Computed values

When Mo_Si-V_Si pair in tetragonal moly disilicide [#139] is calculated with DFT (PBEsol) (remark: the same calculation in r2SCAN missed its lab check on diffusion in compounds; a lower path may exist; uses lower magnetic states in which it wasn't relaxed; may not be converged with the cell's size), the activation energy for diffusion along c (formation + migration), stoichiometric crystal at 300 °C is 8.45 eV.